monoclinic HfO2 (P21/c), Ti on Hf's site, charge -2, spin 1, about C1 symmetry, nucleus: Hf with 7 O at 2.06 to 2.25 Å, 4.02 Å from the atom with the most spin by DFT-HSE06 (remark: hardly checked against measurements for such a metal; the isotropic part lacks core polarization) -> A_iso(¹⁷⁷Hf) 2.23 MHz, dipolar ¹⁷⁷Hf hyperfine coupling constant T (A∥ = a_iso + 2T) 0.18 MHz